DFT results

r²SCAN with the coupling to phonons gives Sc2ZrS4 in Cmmm an electronic heat capacity coefficient γ_el (r2SCAN functional) of 11.82 mJ/(mol K²).